When MoNi$_{2}$Si$_{3}$ in R3m is calculated with DFT-HSE06, the density of states within about 0.2 eV of the Fermi level is 0.343 states/eV per atom. When inverse Heusler Mn$_{2}$CoSb is calculated with SCAN+rVV10, the density of states within about 0.2 eV of the Fermi level is 0.518 states/eV per atom, the mean Fermi velocity is 1.322 10⁵ m/s, the spin polarisation near the Fermi level is 97.83 % and the largest spin moment on one atom is 3.313 μB. We ran DFT-HSE06 on the (001) facet of BaPdZn$_{2}$ in Cmcm (11.3 Å film) and found that its density of states within about 0.2 eV of the Fermi level is 0.404 states/eV per atom. We ran DFT-r2SCAN on the (110) surface of Ti3In in Fm-3m (6.9 Å film) and found that its density of states within about 0.2 eV of the Fermi level is 0.825 states/eV per atom and its spin polarisation near the Fermi level is 0.42 %. We ran r2SCAN+SOC on Ba$_{6}$Mg$_{2}$In in Fmmm and found that its density of states within about 0.2 eV of the Fermi level is 0.918 states/eV per atom. When HfPdAu2 in Pmmn is calculated with DFT (LDA), the density of states within about 0.2 eV of the Fermi level is 0.401 states/eV per atom. When BaAu$_{2}$Sn$_{2}$ in P4/nmm is calculated with DFT-r2SCAN (remark: doubtful), the density of states within about 0.2 eV of the Fermi level is 0.466 states/eV per atom. When LaGa$_{3}$ in C2/m is calculated with r2SCAN+D4, the density of states within about 0.2 eV of the Fermi level is 0.205 states/eV per atom. When the (10-10) facet of Ti$_{3}$Rh$_{4}$Au in R-3m (3.8 Å film) is calculated with DFT-PBEsol, the density of states within about 0.2 eV of the Fermi level is 0.786 states/eV per atom. We ran HSEsol on the (110) facet of Sc$_{3}$RuPt$_{2}$ in P4/mmm (4.6 Å film) (remark: doubtful) and found that its density of states within about 0.2 eV of the Fermi level is 0.541 states/eV per atom. When the (010) surface of Au2GeBi2 in P-1 (12.0 Å film) is calculated with DFT-PBEsol, the density of states within about 0.2 eV of the Fermi level is 0.466 states/eV per atom. We ran DFT-PBEsol on a thin (101)-oriented layer of Ti$_{2}$Pd (about 12 Å thick) and found that its density of states within about 0.2 eV of the Fermi level is 0.994 states/eV per atom. When the (001) facet of PdAg$_{2}$ in Pnma (13.6 Å film) is calculated with DFT-r2SCAN, the density of states within about 0.2 eV of the Fermi level is 0.315 states/eV per atom. We ran HSE06+D3(BJ) on a free-standing 2D crystal of Au$_{2}$SbF$_{8}$ in C2/m (1 layer) (remark: doubtful: the k-mesh, or the interpolation on it, may be too coarse) and found that its density of states within about 0.2 eV of the Fermi level is 0.030 states/eV per atom. We ran DFT-HSE06 on PrCuSb$_{2}$ in P4/nmm and found that its density of states within about 0.2 eV of the Fermi level is 0.282 states/eV per atom, its spin polarisation near the Fermi level is 4.03 % and its largest spin moment on one atom is 2.004 μB. When the (11-20) facet of YGaGe in P3m1 (4.1 Å film) is calculated with r2SCAN+D3(BJ)-ATM, the density of states within about 0.2 eV of the Fermi level is 0.498 states/eV per atom. We ran vdW-DF2 on a free-standing 2D crystal of V$_{2}$S in P4/nmm (2 layers) and found that its density of states within about 0.2 eV of the Fermi level is 0.748 states/eV per atom. When ScHfN in P3m1 is calculated with DFT-r2SCAN, the density of states within about 0.2 eV of the Fermi level is 0.671 states/eV per atom and the mean Fermi velocity is 2.940 10⁵ m/s. When the (010) facet of Ru$_{3}$CuAl$_{8}$ in Immm (12.5 Å film) is calculated with r2SCAN+SOC, the density of states within about 0.2 eV of the Fermi level is 0.187 states/eV per atom. We ran DFT-PBEsol on RhCu$_{4}$Zn$_{5}$ in P4/mmm and found that its density of states within about 0.2 eV of the Fermi level is 0.275 states/eV per atom, its shear modulus (Hill average) is 49.97 GPa, its Young's modulus (Hill average) is 134.6 GPa, its elastic constant C11 is 170.9 GPa, its elastic constant C12 is 131.7 GPa and its elastic constant C13 is 137.2 GPa. We ran r2SCAN+rVV10 on the (110) surface of HfTe4 in P4/mcc (18.4 Å film) and found that its density of states within about 0.2 eV of the Fermi level is 0.180 states/eV per atom. When the (11-20) facet of RuCoPbO$_{6}$ in P312 (7.6 Å film) is calculated with DFT-PBEsol (remark: doubtful), the density of states within about 0.2 eV of the Fermi level is 0.444 states/eV per atom, the spin polarisation near the Fermi level is -58.83 % and the largest spin moment on one atom is 1.618 μB. We ran TM on the (110) facet of CaZnSn in F-43m (11.7 Å film) and found that its density of states within about 0.2 eV of the Fermi level is 0.183 states/eV per atom. When SrPtAgGa$_{2}$ in P4/nmm is calculated with r2SCAN+SOC, the density of states within about 0.2 eV of the Fermi level is 0.487 states/eV per atom. When the (001) facet of Ta$_{2}$RuPt in C2/m (4.8 Å film) is calculated with AM05 (remark: doubtful), the density of states within about 0.2 eV of the Fermi level is 1.016 states/eV per atom. We ran DFT-PBEsol on the (110) facet of TaW$_{2}$Mo in Fm-3m (9.0 Å film) (remark: doubtful) and found that its density of states within about 0.2 eV of the Fermi level is 0.688 states/eV per atom. When the (101) facet of Sr$_{4}$Zn in I4/m (14.9 Å film) is calculated with DFT-PBEsol, the density of states within about 0.2 eV of the Fermi level is 1.297 states/eV per atom. When the (100) facet of IrRhNi$_{2}$ in I-4m2 (3.6 Å film) is calculated with r2SCAN+rVV10, the density of states within about 0.2 eV of the Fermi level is 1.831 states/eV per atom. When the (10-11) surface of hcp Al in P63/mmc (19.6 Å film) is calculated with BLYP, the density of states within about 0.2 eV of the Fermi level is 0.397 states/eV per atom. We ran DFT-r2SCAN on a thin (110)-oriented layer of MgNbCo$_{2}$ (about 11 Å thick, with Ag for the outermost Mg) and found that its density of states within about 0.2 eV of the Fermi level is 0.759 states/eV per atom. When the (100) surface of NbW3Mo6 in P21/m (14.9 Å film) is calculated with DFT-PBEsol, the density of states within about 0.2 eV of the Fermi level is 0.734 states/eV per atom. When a (110) film of ThSe (about 10 Å thick, with La for the outermost Th) is calculated with v2-sregTM, the density of states within about 0.2 eV of the Fermi level is 0.691 states/eV per atom.